DFT results

Cd3CaSb4O14 (R-3m) by r2SCAN+rVV10 => net moment 0.00 μB per atom